Simulation summary

r²SCAN run on Zr2CoN (Cmcm) finished: bulk modulus K = 163 GPa